DFT results

## bare Ir(111), surface Ir atom (bonded to 9 Ir, and to P of the adsorbate; 0.1 Å above the adsorbate-free surface's top heavy atom) beside reacted PH3 (split into PH2 (on Ir) and H (on Ir)), coverage 0.98 per nm²
r2SCAN on r2SCAN+rVV10 geometries results
remark: other products may be lower
ground-state partial charge on Ir from Bader analysis: -0.14 e
atoms-in-molecules (AIM) charge on Ir with the core vacancy present and its charge counted: -0.29 e